compound, symmetry, theory, result
monoclinic GaF3·2H2O, C2/m, r²SCAN+rVV10, magnetization M 0.0 μB per atom
orthorhombic CClLa2N3, Cmmm, HSE06, calculated smallest valence-to-conduction band separation at the same k-point 3.43 eV
orthorhombic AlGeHRa, Pmn2_1, r²SCANh, atomic volume 23 Å³ per atom
Sr2Zn2HfN4, R-3m, r²SCAN, magnetization M 0.0 μB per atom
LaRh2B2C, I4/mmm, r²SCAN, bulk modulus B0 198 GPa
tetragonal LiMnS2, I4_1/amd, r²SCAN+rVV10, calculated bandgap 0.0 eV
RbMgSb, P-6m2, r²SCAN+rVV10, ρ_calc 3.42 g/cc; decomposition energy ΔEd (compound minus competing phases) 143 meV atom⁻¹; cohesive energy of the solid 2.41 eV per atom
vacancy-ordered double perovskite Br6Rb2Te, Fm-3m, PBE, ρ_calc 3.77 g/cc; decomposition energy ΔEd (compound minus competing phases) -58 meV atom⁻¹; cohesive energy of the solid 2.42 eV per atom
monoclinic Na2O7Pd3, C2/m, r²SCAN, magnetization M 0.0 μB per atom
monoclinic KO2Rb3, P2_1/m, r²SCAN, magnetization M 0.0 μB per atom
monoclinic GdLu3S6, P2_1/m, r²SCAN+rVV10, max. atomic moment 6.98 Bohr magnetons; magnetization 0.37 T; FM stabilisation energy against the most favourable competing order 0.0 meV per magnetic atom
KMnHS, Cc, r²SCAN+rVV10, max. atomic moment 3.38 Bohr magnetons; magnetization 0.00 T; FM stabilisation energy against the most favourable competing order -164 meV per magnetic atom
monoclinic LuO3Pm, Cm, r²SCAN, atomic volume 14 Å³ per atom
ω-B2W, -, PBE, modulus of elasticity in shear 222.1 GPa; Young's modulus 542 GPa
rhombohedral BrCuO2Sr2, R-3m, HSE06, calculated smallest valence-to-conduction band separation at the same k-point 4.23 eV
orthorhombic BaCl2O4, Pmn2_1, HSE06, calculated bandgap 7.0 eV